Computed values

Task: estimate the GGA-PBEsol result for Zn4Te3Se in Cm.
Answer: electron effective mass 0.15 m₀

Q: What does GGA-PBEsol give for LaCo2Ga2B in P4/mmm, tetragonal?
A: The calculated bandgap is 0.00 eV.

Task: estimate the GGA-PBEsol result for Ga5PAs4 in I-4m2, tetragonal (-1.6% (001) biaxial strain).
Answer: V/N 21.7 Å^3/atom

Task: estimate the PET-OMAD-S (machine-learned potential) result for CaMoSe4 in I41/a (remark: without LO-TO splitting).
Answer: maximum zone-center phonon frequency (no LO-TO splitting) 343 1/cm

Task: estimate the GFN1-xTB (tight binding) result for Pb4SSe2Te in R3m, rhombohedral (+1.5% (11-20) biaxial strain).
Answer: V/N 26.7 Å^3/atom

Q: What does r2SCAN+rVV10 give for Ca2Rh3 in Immm, orthorhombic?
A: The V/N is 20.1 Å^3/atom.

Task: estimate the MEAM (force field) result for MnFe2Co3 in P4/mmm, tetragonal.
Answer: G_VRH 66.75 GPa, polycrystalline Young's modulus (Hill) 180.2 GPa, elastic constant C11 225.8 GPa, elastic constant C12 192.1 GPa, elastic constant C13 181.0 GPa and elastic constant C33 244.0 GPa

Q: What does HSE give for K3NbSeTe3 in R3m, rhombohedral?
A: The calculated bandgap is 1.73 eV.